surface reaction cyclo[CH(CH2CH3)CH2CH2CH2CH2](ads) → cyclo[C(CH2CH3)CH2CH2CH2CH2](ads) + H(ads) on Ir(111)
functional: r²SCAN+rVV10//rev-vdW-DF2
remark: the same calculation in rev-vdW-DF2 missed its lab check; further bonds break past the saddle
reaction barrier measured from the adsorbed reactant: 0.76 eV
transition-state level on the energy profile, with the gas-phase reactant as zero: -0.35 eV

bare monoclinic HfO2(-111), band of the C-H stretch of CH3 bonded to N (the 3rd highest in wavenumber of 3 such; one mode per cell) at the reacting site after the step SiMe3(NMe2) → SiMe3* + NMe2*, 1.3 nm² cell
functional: PBEsol
remark: not checked against measurements; the product may have lower forms; rough, from few k-points
absolute IR intensity A per cell (E ∥ surface, both directions summed): 32 km/mol

As in place of one Ir atom 0.3 Å below the Al/Ir-terminated IrAl(110) surface, As relaxes off the site
functional: RPBE on rescaled rev-vdW-DF2 geometries
remark: the same calculation in rev-vdW-DF2 missed its lab check on pure metals
substitutional incorporation energy (As source: gaseous AsH3 minus 3/2 H2, Ir sink: crystalline Ir): 0.48 eV
ΔE_seg (this site minus the equivalent site at 4.4 Å depth): -2.65 eV

4H-SiC (P63mc), Zn on Si's site, 4H polytype, charge +1, spin 3/2, on the hexagonal site of Si, about C3v symmetry, nucleus: C with 3 Si at 1.87 Å and 1 Zn at 2.08 Å, with the most spin, mean of 4 alike
functional: r²SCAN on HSE06 geometries
remark: in a test radical the isotropic part was over 25% off the all-electron value
carbon-13 contact hyperfine coupling: 18.1 MHz
dipolar ¹³C hyperfine coupling constant T (A∥ = a_iso + 2T): 10.7 MHz

Rh (Fm-3m, No. 225), freestanding 0.95-nm-thick (100)-oriented thin film, 5 atomic layers
functional: r2SCAN
separation of atomic planes 1 and 2 from the top after relaxation: 1.812 Å
separation of atomic planes 2 and 3 from the top after relaxation: 1.918 Å
separation of atomic planes 3 and 4 from the top after relaxation: 1.918 Å

hafnium nitride (HfN) (Fm-3m, No. 225), mode I cleavage on (110), with a stepped cut in a cell of 4.52 × 6.40 Å
functional: RPBE on rescaled r²SCAN geometries
remark: not checked against measurements
relaxed W_sep (two-surface total, lowest-energy r2SCAN geometry found): 3.69 J m⁻²

a-MoO3 with 4.1 OH/nm² (Mo native oxide model), Hf(NO3)4 adsorbed, 1.46 nm² cell
functional: transition-state theory on rev-vdW-DF2//r²SCAN+rVV10
remark: not checked against measurements; one patch of a glass that a learned potential made
Arrhenius activation energy of molecular desorption at 250 °C: 0.86 eV
log10 of the rate constant for non-dissociative desorption in s⁻¹ at 150 °C: 9.4
log10 of the rate constant for non-dissociative desorption in s⁻¹ at 250 °C: 11.4
log10 of the rate constant for non-dissociative desorption in s⁻¹ at 350 °C: 12.7

breaking of the Si-N bond of the SiN_x model cluster Si(NH2)F2-NH2 by the HF/H3O⁺ pair in water, 3 further explicit waters, etchant at 1 mol/L, its parts already together, associative path
functional: LC-ωPBE-D3(BJ)/SMD//B3LYP-D4
remark: this method missed its lab check; ωB97M-V's Si-N barriers are far below those from measured etch rates
effective activation Gibbs energy at 25 °C (maximum rise above the lowest preceding minimum, reactants included): 81.3 kJ mol⁻¹
log10 of the reaction rate per bond in 1/s from the Eyring equation at 25 °C with the preassociated etchant complex at 1 M: -1.5